{"compound": "Hf2CO", "space_group": "R-3m", "method": "MACE-MPA-0 (machine-learned potential)", "bulk modulus B_0 [GPa]": 213}
{"compound": "TiMoN2", "space_group": "Imm2", "method": "r²SCAN+rVV10", "bulk modulus B_0 [GPa]": 342}
{"compound": "wurtzite cadmium sulfide", "space_group": "P63mc, #186", "method": "PBEsol", "bulk modulus B_0 [GPa]": 61, "experiment": "bulk modulus 59 GPa (hexagonal, 293 K, polycrystal average from single-crystal data)"}
{"compound": "cubic BAs", "space_group": "F-43m", "system": "+1% biaxial strain in the (001) plane", "method": "PBEsol", "bulk modulus B_0 [GPa]": 133, "experiment": "unstrained BAs (cubic, F-43m): bulk modulus 148 GPa"}